Compound, Symmetry, Theory, Intrinsic Seebeck coefficient at room temperature with DOS scattering [μV/K], Intrinsic Seebeck coefficient at 600 K with DOS scattering [μV/K], Intrinsic Seebeck coefficient at 900 K with DOS scattering [μV/K]
trigonal Ge2As2Te5, P-3m1, HSE06 with spin–orbit coupling, -73, -118, -104